Computed values

| Crystal | Functional | Length of the B-Si bond to the dissociating ligand before dissociation [Å] | Wiberg-Mayer bond order to the leaving group (total) | Relaxed stretching force constant of the bond being broken [N/m] | Q<sub>Bader</sub>(L), L = leaving ligand, reactant geometry [e] | Electronic dissociation energy with fragments kept at their geometries in the reactant [kJ/mol] |
|---|---|---|---|---|---|---|
| the gas-phase reaction BMe2(SiMe3) → BMe2 + SiMe3 | PBE0-D3(BJ) | 2.033 | 0.92 | 197 | 0.55 | 355 |